DFT results

crystal; space group; system; functional; result
Au3VS2Te2; Cmm2; -; r²SCAN; "lowest optical phonon frequency at Γ (imaginary shown as negative) 29.72 cm^-1; mean phonon thermal conductivity κ_ph at a temperature of 300 K 1.036 W m-1 K-1; average κ_L at 300 K (isotopically pure) 1.038 W m-1 K-1"
MgZn3S2Te2; R3m; -; PBEsol; lowest optical phonon frequency at Γ (imaginary shown as negative) 26.99 cm^-1
BaAg2SnS4 (barium silver tin sulfide); I222; -; r²SCAN; lowest optical phonon frequency at Γ (imaginary shown as negative) 46.29 cm^-1
HfSn2O6 (hafnium tin oxide); P-31m; uniaxial [0001] strain of +2.4%; LDA; lowest optical phonon frequency at Γ (imaginary shown as negative) 85.42 cm^-1
intermetallic BaAu2Ga2; I4/mmm; uniaxial [001] strain of +0.75%; PET-OMat-S (machine-learned potential); lowest optical phonon frequency at Γ (imaginary shown as negative) 52.32 cm^-1
MgHg2SeTe2; P3m1; -; PET-OMat-S (machine-learned potential); "lowest optical phonon frequency at Γ (imaginary shown as negative) 16.18 cm^-1; mean phonon thermal conductivity κ_ph at a temperature of 300 K 1.014 W m-1 K-1; phonon thermal conductivity κ_ph in the plane normal to c at 300 K 1.160 W m-1 K-1; c-axis lattice thermal conductivity at 300 K 0.722 W m-1 K-1; average κ_L at 300 K (isotopically pure) 1.018 W m-1 K-1"
intermetallic TaPd3; Pmmn; keeping the TaNi3 lattice; EAM (force field); lowest optical phonon frequency at Γ (imaginary shown as negative) 119.7 cm^-1
Sr2Ag2AsPO8; Amm2; -; r²SCAN; "lowest optical phonon frequency at Γ (imaginary shown as negative) 33.55 cm^-1; ε_∞ (isotropic average) 3.294; directionally averaged long-wavelength refractive index 1.815"
Ca4OS3; Pmn2_1; -; PBEsol; "lowest optical phonon frequency at Γ (imaginary shown as negative) 41.50 cm^-1; ε_∞ (isotropic average) 4.037; directionally averaged long-wavelength refractive index 2.009"
PbSe2 (lead selenide); I4/mcm; at a pressure of 1.5 GPa; GFN1-xTB (tight binding); lowest optical phonon frequency at Γ (imaginary shown as negative) 32.55 cm^-1
CoAgTe4; P2/m; at 0.5 GPa; HSE06; lowest optical phonon frequency at Γ (imaginary shown as negative) 61.04 cm^-1
TaMoAs2; Imm2; -; LDA; lowest optical phonon frequency at Γ (imaginary shown as negative) 128.2 cm^-1
tetragonal AgInSe2; -; uniaxial [110] strain of -3%; HSE06; lowest optical phonon frequency at Γ (imaginary shown as negative) 29.62 cm^-1
LaZnSi3; I-4m2; -; PBEsol; lowest optical phonon frequency at Γ (imaginary shown as negative) 93.36 cm^-1
VWS3Se; P3m1; -; HSE06+D3(BJ); lowest optical phonon frequency at Γ (imaginary shown as negative) 35.87 cm^-1
SiSe2; I-42d; at a pressure of 3 GPa; r²SCAN; "lowest optical phonon frequency at Γ (imaginary shown as negative) 82.88 cm^-1; mean phonon thermal conductivity κ_ph at a temperature of 300 K 7.269 W m-1 K-1; phonon thermal conductivity κ_ph in the plane normal to c at 300 K 6.344 W m-1 K-1; c-axis lattice thermal conductivity at 300 K 9.118 W m-1 K-1; average κ_L at 300 K (isotopically pure) 7.644 W m-1 K-1"